Simulation summary

F6 Ho1 Li1 Rb2 (Fm-3m, no. 225) by GGA-PBEsol → largest local magnetic moment (spin contribution) 3.855 μ_B